Simulation summary

Crystal  Symmetry  Case  Method  Remark  Result
TiV₂Nb₂Cr₂  C2/m  -  mBEEF  doubtful: it includes the strain energy of another functional's geometry  formation energy from the elements 0.13 eV per atom
Ca2Rh  Fm-3m  (111) surface, 15.7 Å film  HSE06  -  computed electronic band gap 0.00 eV